1. amorphous HfO<sub>2</sub>/monolayer MoS<sub>2</sub> stack, O atom (bonded to 1 O at 1.46 Å and 2 Hf at 2.17 to 2.18 Å; 0.0 Å from the defect's centre; 1.8 Å into the amorphous HfO2 from the interface) at an O dangling bond (backed by two Hf) (charge +1; 1.8 Å into the amorphous HfO2 from the interface) in a stack: HSE06 ΔSCF on HSE06+D3(BJ) geometries (remark: atoms' shifts narrowly missed their lab check; one small model of the interface) O 1s core-level shift (CLS) referenced to the same atom in the defect-free cell 1.28 eV
2. dehydrated a-SiO<sub>2</sub> (strained, exposed Si sites, 1.4 free OH nm⁻²), O atom (in C3H9HfO3; bonded to C and Hf, and to Si of the surface) of reacted Hf(OMe)4 (split into C3H9HfO3 (on O and Si) and CH3O (on Si)), coverage 0.69 per nm²: HSE06 ΔSCF on r2SCAN+rVV10 geometries (remark: not checked against measurements; one small patch, and a learned potential made the glass; the surface is metastable, as it has a lower form; other products may be lower) O 1s binding energy shift relative to O bonded to C and Hf in gas-phase Hf(OMe)4 2.24 eV
3. amorphous InGaZnO4 of low density (5.53 g/cm³), O atom (of a hydroxyl; neighbours Ga at 1.86 Å (which has 4 O), Ga at 1.90 Å (4 O); H at 1.033 Å; 1.03 Å from the defect) at interstitial H (charge +1; as a hydroxyl; nearest metals Ga at 2.3 Å, Ga at 2.3 Å, Zn at 2.5 Å, In at 2.9 Å and In at 3.0 Å): LAK ΔSCF on r2SCAN geometries (remark: a learned potential made the glass; includes a lasting rearrangement of the glass; without the cell's charged background, about 0.2 eV higher per unit of positive charge) oxygen 1s core-level binding energy minus its mean value in the film without defects 1.46 eV
4. bare NiSi(010), in the setting Pnma, whose b is the shortest axis, O atom (bonded to 2 Si of the surface) of reacted O3 (split into O (on Si) and 2 × O (on Ni and Si)), coverage 0.89 per nm²: r2SCAN ΔSCF on r2SCAN+rVV10 geometries (remark: not checked against measurements; the thin slab distorts; the surface is metastable, as it has a lower form; other products may be lower) O 1s XPS chemical shift referenced to O bonded to O in gas-phase O<sub>3</sub>, with the work function of the surface without adsorbate added -6.59 eV, initial-state O 1s CLS vs O bonded to O in O<sub>3</sub>(g), with the adsorbate-free surface work function Φ added -2.70 eV, final-state part of ΔBE(O 1s) vs. O bonded to O in O<sub>3</sub>(g) (work function Φ of the adsorbate-free surface added) -3.89 eV
5. SiO<sub>2</sub>-covered Si(001) (model #3), O atom (bonded to 2 Si at 1.63 to 1.66 Å with an angle of 145°; 2.5 Å from the defect's centre; 0.1 Å into the Si from the interface) at a regular Si-Si bond with added S (charge 0; 1.5 Å into the Si from the interface) in a stack: PBEsol ΔSCF on HSE06 geometries (remark: atoms' shifts narrowly missed their lab check; one small model of the interface) O 1s core-level shift (CLS) referenced to the same atom in the defect-free cell 0.40 eV, O 1s core-level shift in the initial-state approximation, with respect to the same atom in the absence of the defect 0.32 eV, final-state contribution to the O 1s core-level shift relative to the same atom without the defect 0.08 eV
6. amorphous In-Ga-Zn oxide (In:Ga:Zn = 2:1:1), O atom (neighbours Ga at 1.82 Å (which has 4 O), Zn at 2.02 Å (5 O), In at 2.14 Å (6 O); 2.63 Å from the defect) at an O vacancy holding one H (charge -1; as H on metal; the missing O was bonded to 1 In, 1 Ga and 1 Zn; nearest metals Zn at 1.9 Å, In at 2.2 Å, Ga at 2.4 Å, Ga at 3.0 Å and Ga at 3.4 Å): LAK ΔSCF on r2SCAN geometries (remark: not checked against measurements; a learned potential made the glass; metals trap two of the electrons, and in HSE06 such forms are almost never as stable as charge +1; includes a lasting rearrangement of the glass; without the cell's charged background, about 0.2 eV higher per unit of positive charge) oxygen 1s core-level binding energy minus its mean value in the film without defects -0.15 eV
7. amorphous SiO<sub>2</sub> with an amorphous HfO<sub>2</sub> overlayer, O atom (bonded to 3 Hf at 2.00 to 2.20 Å; 3.5 Å from the defect's centre; 4.3 Å into the amorphous HfO2 from the interface) at interstitial H (charge -1; 3.0 Å into the amorphous HfO2 from the interface) in a stack: r2SCAN ΔSCF on HSE06 geometries (remark: atoms' shifts narrowly missed their lab check; one small model of the interface) O 1s core-level shift (CLS) referenced to the same atom in the defect-free cell -0.14 eV
8. m-phase HfO<sub>2</sub>(010) film between TiN(001) contacts with 7.5 added oxygen atoms per square nanometer, O atom (bonded to 3 Hf at 2.04 to 2.11 Å; 2.5 Å from the defect's centre; 4.0 Å into the monoclinic HfO2(010) from the electrode's outer plane) at F on O's site (1.6 Å into the monoclinic HfO2(010) from the electrode's outer plane) in a stack: LAK ΔSCF on r2SCAN geometries (remark: atoms' shifts narrowly missed their lab check; one small model of the interface; the shift's zero is unsure by a few tenths of an eV) O 1s CLS vs. the average BE 3–5.5 Å from the metal in defect-free m-HfO<sub>2</sub>(010) 0.09 eV
9. non-crystalline In<sub>2</sub>O<sub>3</sub>, O atom (neighbours In at 2.08 Å (which has 6 O), In at 2.15 Å (5 O), In at 2.16 Å (5 O), In at 2.26 Å (6 O)), defect-free, quenched sample 1: r2SCAN ΔSCF (remark: not checked against measurements; a learned potential made the glass) oxygen 1s core-level binding energy minus its mean value in the film without defects -0.06 eV
10. 4H-SiC substrate with its polar faces covered by nitrided SiO<sub>2</sub>, O atom (bonded to 2 Si at 1.62 to 1.64 Å with an angle of 134°; 6.0 Å into the amorphous SiO2 from the interface at the C face (000-1) of 4H-SiC) in a stack: HSE06 ΔSCF (remark: atoms' shifts narrowly missed their lab check; one small model of the interface) O 1s core-electron binding energy shift (ΔCEBE), with the a-SiO<sub>2</sub> interior average set to zero 0.13 eV
11. α-Al<sub>2</sub>O<sub>3</sub> (0001) (hydroxylated, bridging OH: 15.3 nm⁻²), O atom (in C10H14IrO4; bonded to C and Ir; O-C 1.28 Å, O-Ir 1.99 Å; one of 2 alike) of the adsorbed product of the step O-H* + Ir(acac)3 → O-Ir(acac)2* + Hacac, coverage 0.73 per nm²: PBEsol ΔSCF on r2SCAN+rVV10 geometries (remark: not checked against measurements; the product may have lower forms) core-level O 1s binding-energy shift (relative to O bonded to C and Ir in gaseous Ir(acac)3) -0.64 eV
12. amorphous In-Ga oxide (In:Ga = 3:1), O atom (of those within 4 Å) whose 1s level changes most at an O vacancy (charge 0): LAK ΔSCF on r2SCAN geometries (remark: not checked against measurements; a learned potential made the glass; some sites may ionize in a larger cell; some sites aren't minima in HSE06; some sites include a lasting rearrangement of the glass) average O 1s binding energy shift of 14 sites with respect to the O average in the defect-free film -0.24 eV, O 1s core-level binding energy shift relative to the O average in the defect-free film (minimum over 14 sites) -1.58 eV, O 1s core-level binding energy shift relative to the O average in the defect-free film (maximum over 14 sites) 0.20 eV, O 1s binding energy shift scatter (1σ, 14 sites) 0.46 eV, ΔBE(O 1s) vs. the defect-free film's O mean, avg. of the 5 sites bonded to 2 In + 1 Ga -0.21 eV, site-averaged O 1s CLS in 3-fold indium coordination (4 sites, site BE minus mean O BE in the defect-free film) -0.58 eV
13. bare (100)-oriented silicon surface with asymmetric dimers in a primitive (2×2) pattern, O atom (bonded to N, and to Si of the surface) of intact adsorbed Co(CO)3(NO), coverage 0.85 per nm²: PBEsol ΔSCF on r2SCAN+rVV10 geometries (remark: not checked against measurements; less sure, as electrons probably drifted into a level that the hole pulls down) O 1s XPS chemical shift referenced to the O atom bonded to N in the free Co(CO)<sub>3</sub>(NO) molecule -3.96 eV
14. monoclinic HfO<sub>2</sub>, Mo atom occupying a Hf lattice site, charge +2, atom: O with 1 Mo at 1.85 Å and 2 Hf at 2.21 to 2.28 Å, 1.8 Å from the defect: r2SCAN ΔSCF (remark: such values missed their lab check) O 1s core-level shift relative to the same site in the perfect crystal 1.37 eV, O 1s binding energy minus its site-averaged value in the defect-free lattice 1.12 eV, initial-state O 1s binding-energy shift with respect to the corresponding site in the pristine crystal 2.00 eV, final-state contribution to the O 1s core-level shift relative to the same site in the perfect crystal -0.63 eV
15. amorphous indium gallium zinc oxide with an atomic ratio of In:Ga:Zn = 3:1:1, O atom (neighbours Ga at 1.95 Å (which has 5 O), In at 2.12 Å (6 O), In at 2.18 Å (6 O), In at 2.18 Å (6 O)), defect-free, quenched sample 3: LAK ΔSCF on r2SCAN geometries (remark: not checked against measurements; a learned potential made the glass) oxygen 1s core-level binding energy minus its mean value in the film without defects -0.07 eV
16. ZnO, N-vacancy pair (N<sub>O</sub>–V<sub>O</sub>), charge +1, atom: O with 4 Zn at 1.89 to 2.02 Å, 3.2 Å from the defect: HSE06 ΔSCF on r2SCAN geometries (remark: such values missed their lab check) O 1s core-level shift relative to the perfect crystal 0.68 eV